Computed values

VCr2B2C in Cmmm, No. 65, spin-restricted by r2SCAN meta-GGA => average volume per atom 8.6 A^3/atom
CoFeO3 in R-3 by r2SCAN+rVV10 => average volume per atom 9.2 A^3/atom
Li2MgS2 in P42/nmc, No. 137 by HSE06 hybrid DFT => average volume per atom 18.3 A^3/atom
KNaPdH2 in P4/nmm, No. 129 by HSE06 hybrid DFT => average volume per atom 17.9 A^3/atom